Computed values

compound & space group & case & observed & method & remark & result \\
\hline
Hf1 N1 Ti2 & No. 65 & - & - & DFT-PBEsol & - & volume 14.4 Å³/atom \\
Ge2 Pb1 Si2 & No. 160 & - & - & DFT-HSE06 & - & density of states within about 0.2 eV of the Fermi level 0.021 states/eV per atom \\
Ti3Pd5 & P4/mmm & +3% biaxial strain in the (001) plane & - & HISS & - & density of states within about 0.2 eV of the Fermi level 0.376 states/eV per atom; energy relative to the unstrained cell 22.05 meV/atom; mean in-plane stress, positive in tension 7.652 GPa \\
Hf2 Se3 Te1 & No. 156 & uniaxial [1-100] strain of -1.5% & - & r2SCAN+D3(BJ) & - & mean transverse strain 0.286 % \\
Al2 As3 In3 P2 & No. 160 & - & - & DFT-PBEsol & - & transverse speed of sound in a polycrystal 2.672 km/s; elastic Debye temperature 304.0 K \\
B4 N1 P3 & No. 44 & - & - & rVV10 & - & hole mass (harmonic mean over directions) 0.341 m_e; highest zone-centre vibration of the computed cell 1127 cm⁻¹ \\
Pd1 Rh1 Y2 & No. 123 & - & - & DFT (LDA) & - & volume 19.5 Å³/atom \\
Ag2 Au1 Cd5 & No. 71 & - & - & MACE-MPA-0 (machine-learned potential) & doubtful: it relaxed to a cell whose proportions differ from the given one's by over 8% & volume 19.9 Å³/atom \\
D019 Fe3Ga & P63/mmc & - & Fe3Ga (Fm-3m): ordered moment = 2.18 μB (for Fe, 298 K, site D) & DFT-PBEsol & - & density of states within about 0.2 eV of the Fermi level 0.771 states/eV per atom; spin polarisation near the Fermi level 13.17 %; largest spin moment on one atom 2.169 μB \\
Al1 Bi1 Te3 & No. 11 & - & - & r2SCAN+SOC & doubtful: it includes the strain energy of another functional's geometry & energy of formation -0.28 eV/atom \\
Li2 O4 Sb1 Tl1 & No. 121 & in the Li2TlAsO4 lattice & - & DFT-PBEsol & - & lowest optical phonon at the zone centre (negative if imaginary) 70.44 cm⁻¹; mean electronic relative permittivity 5.466; long-wavelength refractive index (mean over directions) 2.338; birefringence (extraordinary less ordinary index) -0.028 \\
Ag1 At4 In1 & No. 82 & (001) in-plane biaxial strain of +0.8% & - & DFT-HSE06 & - & calculated smallest direct gap 2.177 eV \\